compound & symmetry & system & functional & remark & EA [eV] \\
\hline
ordered PtSe$_{0.25}$S$_{1.75}$ & P3m1, trigonal & 2D sheet, 3 ML & HSE03 & doubtful & 5.01 \\
AgLiTe(110) surface & F$\bar{4}$3m, cubic & film thickness 11.5 Å & HSE06@PBE & - & 2.86 \\
cubic BP(110) surface & - & film thickness 11.2 Å & HSE06 & - & 4.99 \\
ordered GaP$_{0.25}$As$_{0.75}$(010) surface & Cm, monoclinic & film thickness 4.0 Å & PBEsol & - & 3.71 \\